Computed values

At the r2SCAN+rVV10 level, a surface Ti atom (bonded to 4 O, and to S of the adsorbate; 1.5 Å below the adsorbate-free surface's top heavy atom) beside the adsorbed product of the step OH* + H2S → SH* + H2O on hydroxylated anatase TiO$_2$(001) slab with 4.7 terminally bound OH per nm² of surface (at a coverage of 0.78/nm²) (remark: the real surface's full reconstruction is left out; the product may have lower forms) shows a minimum Ti–O bond length of 1.75 Å, a largest bond length d(Ti–O) of 2.01 Å and a Ti–S(ads) bond length of 2.38 Å.